First-principles data

crystal & space group & system & functional & remark & result \\
\hline
rhombohedral HgZn$_{4}$SeTe$_{4}$ & R3m & - & PBEsol & - & lowest optical phonon frequency at Γ (imaginary shown as negative) 19.90 cm⁻¹ \\
Sr6GeN2 & C2/m & (010) surface, 7.9 Å film & r2SCAN & doubtful: the k-points may have missed a band edge, or a crossing of bands & E$_{vac}$ − E$_{CBM}$ 2.46 eV \\
tetragonal MgCu$_{2}$SnTe$_{4}$ & P$\bar{4}$2m & - & HSE06 & - & Voigt–Reuss–Hill shear modulus 19.63 GPa; modulus of elasticity (Hill average) 51.40 GPa; elastic stiffness c11 61.30 GPa; elastic stiffness c12 37.06 GPa; elastic stiffness c13 36.33 GPa; elastic stiffness c33 62.48 GPa \\
(11$\bar{2}$0)-oriented rhombohedral MgS$_{2}$ surface & R$\bar{3}$m & d$_{slab}$ = 9.8 Å & WC & doubtful: it includes the strain energy of another functional's geometry & surface energy 0.64 J/m^2 \\
(100)-oriented tetragonal Ca$_{2}$B$_{2}$SiO$_{7}$ surface & P$\bar{4}$2$_{1}$m & d$_{slab}$ = 3.5 Å & HSEsol & - & E$_{vac}$ − E$_{VBM}$ 7.06 eV \\
ZrTi4Ir & C2/m & (010) surface, 6.7 Å film & r2SCAN & - & density of states N(E) averaged over approximately E$_{F}$ ± 0.2 eV 1.466 states/eV per atom \\
(110)-oriented tetragonal TiRh$_{5}$Ga$_{4}$ surface & P4/mmm & d$_{slab}$ = 8.3 Å & PBEsol & - & surface energy 1.70 J/m^2 \\
Ca2Ir2Al & Immm & - & PET-OMat-S (machine-learned potential) & - & cell volume per atom 20.8 Å3/atom \\
HfPtNiIn & - & (110) film, about 9 Å thick, with Sn for the outermost In & optB88-vdW & - & work function φ 4.48 eV \\
La2GeS5 & Pbam & - & SevenNet-l3i5 (machine-learned potential) & - & heat of formation -1.47 eV per atom \\
hexagonal La$_{3}$Pt$_{2}$In$_{3}$ & P$\bar{6}$2m & calcium-for-lanthanum substitution, substitution level 1/9 & HSE06 & - & substitution energy E$_{sub}$ 0.68 eV \\
monoclinic RhTeCl & C2/m & two-dimensional structure, thickness of 2 layers & r2SCAN+rVV10 & - & E$_{vac}$ − E$_{CBM}$ 4.45 eV \\
rhombohedral Hf$_{2}$CoNiSi$_{2}$ & R3m & neutral cobalt vacancy defect, 24-atom simulation cell & PBEsol+DMFT & - & largest paramagnetic-state d-shell local moment at long times 0.267 μ_B; instantaneous d-shell moment (maximum over sites) 1.390 μ_B \\
CsAgBiCl6 & C2 & (100) surface, 3.6 Å film & HSEsol & - & theoretical E$_{g}$ 0.00 eV \\
trigonal VW$_{2}$TaS$_{8}$ & P3m1 & neutral sulfur vacancy defect (site 2 of 8), 36-atom simulation cell & HSE06+D3(BJ) & doubtful & net spin magnetic moment per cell 1.307 μ_B \\
tetragonal MgCu$_{2}$Zn$_{4}$ & I4/mmm & - & HSE06 & - & density of states N(E) averaged over approximately E$_{F}$ ± 0.4 eV 0.256 states/eV per atom \\